Simulation summary

Within DD-PBE0, a P atom occupying a Te lattice site (PTe) (site 1 of 3) in MgCd$_5$Te$_6$ [P$\bar{4}$m2, #115] (1 out of 12) (remark: doubtful) is found to have a total spin moment m$_s$ of the cell of 0.245 Bohr magnetons and a largest local magnetic moment (spin contribution) of 0.035 Bohr magnetons. A Pb atom occupying a Sr lattice site (PbSr) in BaSrMnO$_4$ [I4mm, #107] (1 out of 4) was studied in AM05, where its total spin moment m$_s$ of the cell equals 0.000 Bohr magnetons and its largest local magnetic moment (spin contribution) equals 2.551 Bohr magnetons. Within WC, a N atom occupying an O lattice site (NO) (site 2 of 3) in KLaTi$_2$O$_6$ [P4/mmm, #123] (with 16.7% nitrogen) is found to have a total spin moment m$_s$ of the cell of 1 Bohr magnetons and a largest local magnetic moment (spin contribution) of 0.547 Bohr magnetons. Within DFT-HSE06, an Ag atom occupying a Mn lattice site (AgMn) in Na$_2$MnTiS$_4$ [P2/m, #10] (1 out of 4) is found to have a total spin moment m$_s$ of the cell of 5.538 Bohr magnetons and a largest local magnetic moment (spin contribution) of 4.462 Bohr magnetons. Neutral antisite U on the W sublattice (UW) in UWB$_4$ [Cmmm, #65] (24-atom supercell) was studied in DFT-r2SCAN (remark: doubtful), where its total spin moment m$_s$ of the cell equals 6.17 Bohr magnetons. A neutral In-site vacancy (VIn) (site 6 of 6) in ordered In$_{0.75}$Al$_{0.25}$N [Pm, #6] (32-atom supercell) was studied in DFT-PBEsol (remark: doubtful: the moment doesn't fit the electron count, so bands are partly filled on this k-mesh), where its total spin moment m$_s$ of the cell equals 2.878 Bohr magnetons and its largest local magnetic moment (spin contribution) equals 0.546 Bohr magnetons. Within DFT-r2SCAN, Ge substituting for As (site 1 of 2) in Al3PAs2 [P63mc] (1 in 16) (remark: doubtful: the moment doesn't fit the electron count, so bands are partly filled on this k-mesh) is found to have a total spin moment m$_s$ of the cell of 0.556 Bohr magnetons and a largest local magnetic moment (spin contribution) of 0.127 Bohr magnetons. Within rVV10, a neutral H interstitial defect (H$_\text{i}$) in Al$_2$CO [I$\bar{4}$2d, #122] (32-atom supercell) (remark: doubtful) is found to have a total spin moment m$_s$ of the cell of 0.255 Bohr magnetons and a largest local magnetic moment (spin contribution) of 0.004 Bohr magnetons. Within DFT-r2SCAN, a Rb atom occupying a Sr lattice site (RbSr) in double perovskite Sr$_2$CoNbO$_6$ [Fm$\bar{3}$m, #225] (1 out of 8) (remark: doubtful: the cells may be in different spin or electronic states, so their differences needn't come from the stated change) is found to have a total spin moment m$_s$ of the cell of 17 Bohr magnetons. A Mn atom occupying a Rh lattice site (MnRh) in KRhSe$_2$ [R3m, #160] (with 25% manganese) was studied in DFT (LDA), where its total spin moment m$_s$ of the cell equals 3.975 Bohr magnetons and its largest local magnetic moment (spin contribution) equals 3.629 Bohr magnetons. Ir substituting for Mg in MgSiO3 post-perovskite [Cmcm] (1 in 6) was studied in DFT-r2SCAN, where its total spin moment m$_s$ of the cell equals 1 Bohr magnetons and its largest local magnetic moment (spin contribution) equals 0.589 Bohr magnetons. Within LDA+U, V substituting for Mg in MgAl2O4 [Cmcm] (1 in 10) is found to have a total spin moment m$_s$ of the cell of 3.001 Bohr magnetons and a largest local magnetic moment (spin contribution) of 2.675 Bohr magnetons.